Calculated properties

* trigonal Mg₃Nb₆O₁₁ in No. 164: DD-r²SCANH with spin-orbit coupling DD-r²SCANH Eg(min. direct) − Eg(fundamental) 0.50 eV